Formula & Symmetry & Case & Theory & Result \\
\hline
Pb4SnTeS4 & R3m & - & r2SCAN+rVV10 & volume 27 Å³ per atom \\
Zn$_3$Y$_2$ & Immm & (125)-oriented surface & DFT (r2SCAN) & electron work function 3.4 eV \\
RuMoNb$_3$ & Cmcm & - & DFT (r2SCAN) & magnetization M 0.0 μ_B/atom \\
BiSbS$_3$ & Pnma & - & r2SCAN+rVV10 & volume 25 Å³ per atom \\
Pt$_{10}$Sr$_2$H & Cmm2 & - & DFT (r2SCAN) & bulk elastic modulus 170 GPa \\
Mn$_2$CeSi$_2$ & I4/mmm & - & DFT (r2SCAN) & volume 18 Å³ per atom \\
Zn$_3$Ba$_2$ & Immm & - & r2SCAN+rVV10 & elongation of the crystal's equilibrium form 1.14; flatness of the crystal's equilibrium form 1.09; area fraction of the dominant facet family in the Wulff shape 20 %; ⟨γ⟩_Wulff 0.66 J m-2; formation energy of a 5 nm nanoparticle -0.058 eV per atom; equilibrium crystal shape (ECS) sphericity Ψ 0.95 \\
GaAl7N8 & Cm & Sr on Ga's site & the study of a defect (r2SCAN, along one configuration coordinate) & full width at half maximum of the defect emission at 300 K 0.58 eV; total Huang-Rhys (HR) factor of the defect centre 10.1 \\